GGA-PBEsol predicts that NC adsorbed on the Si-terminated 3C-SiC(111) surface at a strain of −2.3% has a grafting energy of -0.175 eV per site. r²SCAN gives Ru: the Ru(0001) surface with 2 Cl and 1 Cu added, and 1 Ru removed, structure 4653f4 an energy from the start of -0.23 eV. r²SCAN gives half-Heusler VNiSb a largest atomic moment of 1.91 μB, a magnetisation of 0.46 T, a size of the spin polarisation at Fermi level of 100 % and a lead of parallel spins over the best other order of 41 meV per magnetic atom. r2SCAN+rVV10 gives the (010) surface of CsInZr2O6 in Immm an ionization potential of 4.42 eV. HSE predicts that ZnBe3Te4 in P3m1 has a theoretical least direct gap of 3.01 eV. r²SCAN gives SrRh in P63/mmc a volume of 27.3 Å³ per atom. r2SCAN+rVV10 predicts that BaPtAl in P4/nmm has a volume of 26.2 Å³ per atom. a learned potential, on slabs that it relaxed and DFT didn't gives La2O2BrCl in P4mm a mean surface energy of the equilibrium shape, from slabs that a learned potential relaxed and DFT didn't of 0.57 J/m², a share of the equilibrium shape on its main form of face, from slabs that a learned potential relaxed and DFT didn't of 55 %, a flatness of the equilibrium shape, from slabs that a learned potential relaxed and DFT didn't of 3.02, an elongation of the equilibrium shape, from slabs that a learned potential relaxed and DFT didn't of 1 and a sphericity of the equilibrium shape, from slabs that a learned potential relaxed and DFT didn't of 0.76.